PdScHo [Pnma, no. 62] by r2SCAN -> Fermi velocity vF 2.18 10⁵ m/s
PdTiZr2 [Cmcm, no. 63] by r2SCAN -> Fermi velocity vF 2.20 10⁵ m/s
Pd8Sm3Sb4 [Fm-3m, no. 225] by r2SCAN -> Fermi velocity vF 2.32 10⁵ m/s
Ni3Pa [P63/mmc, no. 194] by r2SCAN -> Fermi velocity vF 4.26 10⁵ m/s
Rh3La5 [Pnma, no. 62] by r2SCAN -> Fermi velocity vF 2.14 10⁵ m/s
Ir3Lu5 [P63/mcm, no. 193] by r2SCAN -> Fermi velocity vF 3.46 10⁵ m/s
InNi2PaPr [Cmmm, no. 65] by r2SCAN -> Fermi velocity vF 3.22 10⁵ m/s
InNi2U2 [P4/mbm, no. 127] by r2SCAN -> Fermi velocity vF 1.43 10⁵ m/s
PdZr2Hf [P4mm, no. 99] by r2SCAN -> Fermi velocity vF 3.93 10⁵ m/s
BiCu2Y5 [I4/mcm, no. 140] by r2SCAN -> Fermi velocity vF 2.10 10⁵ m/s